DFT results

We ran r2SCAN+rVV10 on rev-vdW-DF2 geometries on an ordered monolayer of the phosphonic acid C6H7O3P (R-PO(OH)2 → RPO3H* + ½ H2, R = phenyl) on bare Re(0001) surface (4.36 molecules per square nanometre, with 2 in the computational cell) (remark: this kind of calculation missed its lab check; such changes were mostly too negative) and found that its ΔΦ is -2.78 eV.

When an ordered monolayer of the carboxylic acid C9H18O2 (R-COOH → RCOO* + ½ H2, R = octyl) on bare Cu(110) surface (5.58 molecules per square nanometre, with 1 in the computational cell) is calculated with r2SCAN+rVV10 on rev-vdW-DF2 geometries (remark: this kind of calculation missed its lab check; such changes were mostly too negative; a thicker slab binds a little more weakly), the ΔΦ is -0.05 eV.